First-principles data

Crystal & Case & Theory & Remark & Nuclear quadrupole coupling constant C_Q of ¹⁷O [MHz] \\
\hline
amorphous In-Ga-Zn oxide (In:Ga:Zn = 4:1:1) & O atom (bonded to 3 In and 1 Zn; 3.84 Å from the defect) at interstitial H (charge -1; as a hydroxyl; nearest metals In at 2.6 Å, In at 2.7 Å, In at 2.7 Å, In at 2.7 Å and In at 2.7 Å) & HSE06 on r²SCAN geometries & such values missed their lab check; a learned potential made the glass; the structure isn't a minimum in HSE06; it may ionize in a larger cell; metals trap two of the electrons, and in HSE06 such forms are almost never as stable as charge +1 & 0.69 \\